formula, case, functional, remark, result
Al(CH3)F adsorbed on the Al/Ni termination of NiAl(110), -, rev-vdW-DF2, -, nearest-neighbour Al_ads–Ni_surf distance 2.46 Å; nearest-neighbor distance from adsorbate Al to surface Al 2.75 Å; nearest-neighbour F_ads–Al_surf distance 1.93 Å; Al-C bond length of the adsorbed species 1.95 Å; C-H bond length of the adsorbed species 1.10 Å; Al-F bond length of the adsorbed species 1.82 Å
AlH adsorbed on Ni(111), -, rev-vdW-DF2, -, nearest-neighbour Al_ads–Ni_surf distance 2.36 Å; Al-H bond length of the adsorbed species 1.59 Å
"AlH3(NMe3) adsorbed on bare NiSi(010), in the setting Pnma, whose b is the shortest axis", "intact molecule, surface coverage 0.89 nm^-2", rev-vdW-DF2, "may include a relaxation of the slab itself; the thin slab distorts; the surface is metastable, as it has a lower form; at best metastable, as a reacted form is lower in r2SCAN+rVV10", "shortest interfacial Al-Ni bond, adsorbate Al to substrate Ni 2.33 Å"